Calculated properties

At the DFT-PBE level, orthorhombic FeCo3 in Cmmm shows a magnetic moment of 1.83 μB/atom. At the DFT-r2SCAN level, rhombohedral RuCo3Si4 in R3 shows a magnetic moment of 0.14 μB/atom. At the DFT-PBEsol level, CdCu2O3 in I-4m2 shows a magnetic moment of 0.31 μB/atom. According to r2SCAN+rVV10, orthorhombic NbCoCu in Imma has a magnetic moment of 0.74 μB/atom. According to LDA+U, NaMnO2 in P-1 has a magnetic moment of 0.00 μB/atom. At the vdW-DF level, FePtSb in P-62m (at 2 GPa) shows a magnetic moment of 0.88 μB/atom. According to DFT-PBEsol, tetragonal MnAu2 in I4/mmm has a magnetic moment of 1.33 μB/atom. In experiments on it, the saturation moment per atom is 1.16 μB (tetragonal, in a saturating field, field-induced ferromagnetic state, extrapolated to infinite field and 0 K, magnetization). At the BLYP level, orthorhombic KYCoO3 in Imm2 shows a magnetic moment of 0.17 μB/atom. According to WC, CrTiNbN3 in P-3m1 has a magnetic moment of 0.36 μB/atom. According to DFT-PBE, Fe4PtNi3 in Cmmm has a magnetic moment of 1.63 μB/atom. At the PBE+D3(BJ) level, hexagonal TiReSe4 in P-6m2 shows a magnetic moment of 0.09 μB/atom. At the WC level, GdRu2 in Fd-3m (-1.2% biaxial strain in the (001) plane) shows a magnetic moment of 2.24 μB/atom. In the lab, unstrained GdRu2 (phase not stated) shows a saturation moment per atom of 2.12 μB.